Calculated properties

We ran PBEsol on r2SCAN+rVV10 geometries on Si substituting for Hf paired with an O vacancy at the 180° domain wall on (100) in polar orthorhombic (Pca2₁) Hf₀.₅Zr₀.₅O₂ (with the tetragonal pattern reversed and the polar layers in register, cations ordered in planes that alternate along c, charge 0, defect at (0, 0, 0) and (0.25, -0.25, 0.25) of the non-polar parent's cell, 3-fold O site, one defect per 51 Å² of wall) (remark: not checked against measurements; the defect partly reverses its neighbours; the wall slides freely from some places) and found that its binding energy to the wall (positive if they attract) is 0.360 eV.

When Si substituting for Hf paired with an O vacancy at the 180° domain wall on (010) in polar orthorhombic (Pca2₁) HfO₂ (with the tetragonal pattern kept and the polar layers in register, charge 0, defect at (0, 0, 0) and (0.25, -0.25, 0.25) of the non-polar parent's cell, 3-fold O site, one defect per 53 Å² of wall) is calculated with LDA on r2SCAN+rVV10 geometries (remark: not checked against measurements; the defect partly reverses its neighbours; the wall slides freely from some places), the binding energy to the wall (positive if they attract) is 0.890 eV.

We ran LDA on r2SCAN+rVV10 geometries on Zr_Al substitutional defect at the 180° DW on (213̄0) in wz-AlN (an IDB* with a kink every 2½ cells, whose step moves those kinks, charge +1, one defect per 123 Å² of wall) (remark: not checked against measurements; uncorrected for its images' field, which can attract the wall) and found that its binding energy to the wall (positive if they attract) is 0.094 eV and its size of its energy difference between the two domains is 0.000 eV.

We ran PBEsol on r2SCAN+rVV10 geometries on Y impurity replacing Hf at the 180° DW on (010) in the polar o-phase (Pca2_1) of HfO₂ (with the tetragonal pattern kept and the polar layers in register, at +1% biaxial strain across the polar axis, charge -1, defect at (0, 0, 0) of the non-polar parent's cell, one defect per 53 Å² of wall) (remark: not checked against measurements; uncorrected for its images' field, which can attract the wall) and found that its binding energy to the wall (positive if they attract) is 0.018 eV and its size of its energy difference between the two domains is 0.000 eV.

We ran LDA on r2SCAN+rVV10 geometries on Ta impurity replacing Hf at the 180° DW on (100) in the polar o-phase (Pca2_1) of HfO₂ (with the tetragonal pattern reversed and the polar layers in register, charge +1, defect at (0, 0, 0) of the non-polar parent's cell, one defect per 51 Å² of wall) (remark: not checked against measurements; uncorrected for its images' field, which can attract the wall) and found that its binding energy to the wall (positive if they attract) is 0.075 eV and its size of its energy difference between the two domains is 0.001 eV.